Calculated properties

crystal, symmetry, method, result
Sr3PtCu, P21/m, r2SCAN meta-GGA, unscreened Drude plasma energy 3.03 eV; minimum unscreened plasma energy over polarizations 2.68 eV; lowest plasmon energy 7.04 eV; −ε′/ε″ (633 nm) 0.19; fraction of incident sunlight absorbed by an opaque specimen 48 %; visible transmittance T_vis at a film thickness of 10 nm 46 %
YBi2SbO8, "Cmmm, No. 65", r2SCAN meta-GGA, unscreened Drude plasma energy 2.00 eV; minimum unscreened plasma energy over polarizations 0.84 eV; lowest plasmon energy 1.55 eV; width of the transparency window above the plasmon 0.56 eV; fraction of incident sunlight absorbed by an opaque specimen 75 %; visible transmittance T_vis at a film thickness of 10 nm 84 %
HfTaMn, "Imma, No. 74", r2SCAN meta-GGA, unscreened Drude plasma energy 3.55 eV; minimum unscreened plasma energy over polarizations 3.02 eV; lowest plasmon energy 19.08 eV; fraction of incident sunlight absorbed by an opaque specimen 41 %; visible transmittance T_vis at a film thickness of 10 nm 15 %; width of the hyperbolic frequency range 0.00 eV
Y5ScAs6, "C2/m, No. 12", r2SCAN meta-GGA, unscreened Drude plasma energy 1.89 eV; lowest plasmon energy 16.33 eV; fraction of incident sunlight absorbed by an opaque specimen 62 %; visible transmittance T_vis at a film thickness of 10 nm 38 %; width of the hyperbolic frequency range 0.00 eV; mean interband ε″ (800–2500 nm) 6.2
LaPd4Zn6, "P-6m2, No. 187", r2SCAN meta-GGA, unscreened Drude plasma energy 4.56 eV; minimum unscreened plasma energy over polarizations 3.64 eV; lowest plasmon energy 11.61 eV; −ε′/ε″ (633 nm) 1.8; fraction of incident sunlight absorbed by an opaque specimen 24 %; visible transmittance T_vis at a film thickness of 10 nm 39 %
La3Ir2Zn3, "Cmcm, No. 63", r2SCAN meta-GGA, unscreened Drude plasma energy 2.87 eV; minimum unscreened plasma energy over polarizations 2.12 eV; lowest plasmon energy 12.38 eV; fraction of incident sunlight absorbed by an opaque specimen 42 %; visible transmittance T_vis at a film thickness of 10 nm 24 %; width of the hyperbolic frequency range 0.00 eV
Ru4Ga3Ge, "Pmmm, No. 47", r2SCAN meta-GGA, unscreened Drude plasma energy 6.74 eV; minimum unscreened plasma energy over polarizations 6.29 eV; lowest plasmon energy 1.78 eV; width of the transparency window above the plasmon 0.00 eV; fraction of incident sunlight absorbed by an opaque specimen 38 %; visible transmittance T_vis at a film thickness of 10 nm 39 %
Y6GeSi2S3, "C2/m, No. 12", r2SCAN meta-GGA, unscreened Drude plasma energy 2.46 eV; minimum unscreened plasma energy over polarizations 2.10 eV; lowest plasmon energy 16.13 eV; fraction of incident sunlight absorbed by an opaque specimen 60 %; visible transmittance T_vis at a film thickness of 10 nm 43 %; width of the hyperbolic frequency range 0.00 eV